Crystal & System & Method & Remark & O IAO charge (ground state) [e] \\
\hline
a-Al₂O₃/a-In₃GaZn₂O₈ stack & O atom (bonded to 1 Ga at 1.91 Å, 1 Zn at 1.94 Å and 1 In at 2.24 Å; 3.0 Å from the defect's centre; 2.6 Å into the amorphous In3GaZn2O8 from the interface) at an O vacancy with added N (charge +1; 0.1 Å into the amorphous In3GaZn2O8 from the interface) in a stack & HSE06 & one small model of the interface & -0.97 \\
SiO2 on GaN(1-100) & O atom (bonded to 1 Si at 1.60 Å and 1 Ga at 1.84 Å with an angle of 130°; 5.0 Å from the defect's centre; 0.9 Å into the amorphous SiO2 from the interface) at an N vacancy (charge +1; 3.4 Å into the GaN from the interface) in a stack & HSE06 & one small model of the interface & -0.85 \\